Crystal & Space group & System & Functional & Remark & Result & observed \\
\hline
AgScTe$_2$O$_8$ & Cmmm, orthorhombic & (010) slab, 7.1 Å thick film & HSEsol & - & valence band maximum below the vacuum level 6.75 eV & - \\
Ti5Mn4Fe & P4/mmm & (101) surface, 8.6 Å film & PET-OMat-S (machine-learned potential) & - & surface energy 2.29 J/m2 & - \\
TiZr$_3$S$_4$Se$_4$ & Cm, monoclinic & - & optB86b-vdW & - & calculated energy gap 0.25 eV & - \\
BaSr intermetallic & P$\bar{3}$m1, trigonal & (10$\bar{1}$0) slab, 11.0 Å thick film & DFT-HSE06 & - & work function Φ 2.37 eV & - \\
BaSnO3 & R-3 & (11-20) surface, 5.7 Å film & AM05 & - & EA 2.28 eV & BaSnO3 (Pm-3m): electron affinity = 3.91 eV \\
Zr2Co12P7 & P-6 & Nb substituting for Zr (18-fold site), 1 in 4 & optPBE-vdW & - & average DOS within approximately ±0.4 eV of the Fermi level 0.766 states/eV per atom; spin polarization near the Fermi level -17.56 %; cell spin magnetic moment 10.97 Bohr magnetons; largest local magnetic moment (spin contribution) 0.769 Bohr magnetons & - \\
HfTiSnS6 & Cm & neutral S vacancy (next to 1 Sn and 2 Ti), 27-atom cell, from the pure elements & r2SCAN+rVV10+SOC & - & energy of formation 2.02 eV & - \\
ScInN2 & Pmma & - & vdW-DF-cx & doubtful: it includes the strain energy of another functional's geometry & formation energy per atom -1.17 eV/atom & - \\